| compound | theory | oxygen-silicon distance in the activated complex (bond being broken) [Å] | abs(ν_imag) at the TS, rigid slab [1/cm] | net charge on the adsorbate at the saddle point (Bader partitioning) [e] | ΔE_ZPE‡ for the forward reaction [eV] |
|---|---|---|---|---|---|
| the reaction SiIOCH3* → CH3O* + SiI* on Si-terminated HfSi(210) (axes b < c < a) | rev-vdW-DF2 | 2.58 | 152 | -0.88 | -0.04 |